Calculated properties

Crystal  Case  Theory  Remark  Result
amorphous Al2O3 with 7.2 OH per nm²  MoO2Cl2 adsorbed on a full inhibitor layer of tris(dimethylamino)(methyl)silane (bound by SiMe(NMe2)3 + H* → SiC5H15N2* + C2H7N; 1.8 per nm²), 1.11 nm² cell, gas at 10 Pa  transition-state theory on HSE06-D3(BJ)//r2SCAN+rVV10  not checked against measurements; one patch of a glass that a learned potential made; the slab has a lower form; with estimated vibrations  log10 of the equilibrium fractional coverage by the intact molecule, ignoring reactions (400 °C) -4.7
hydroxylated m-ZrO2(-111), bridging OH coverage 4.5 nm⁻²  bis(ethylcyclopentadienyl)ruthenium adsorbed on a full inhibitor layer of aniline (bound by aniline + OH* → C6H6N* + H2O; 2.3 per nm²), in-plane cell area 1.33 nm², pressure of the gas 10 Pa  transition-state theory on rev-vdW-DF2//r2SCAN+rVV10  not checked against measurements; with estimated vibrations  log10 of the equilibrium fractional coverage by the intact molecule, ignoring reactions (250 °C) -6.9